Calculated properties

r²SCAN+SOC predicts that a neutral Mg antisite on the Zn site (MgZn) (site 1 of 3) in monoclinic ordered Mg0.25Zn0.75S0.25Se0.75 in Cm (32-site supercell, all Δμ = 0 relative to the elemental phases) (remark: doubtful: it includes the strain energy of another functional's geometry) has an E_f of -1.22 eV.
HSE06 gives a neutral missing F atom (VF) in trigonal LiRuF6 in P312 (24-site supercell, all Δμ = 0 relative to the elemental phases) (remark: doubtful: it includes the strain energy of another functional's geometry) an E_f of 3.01 eV.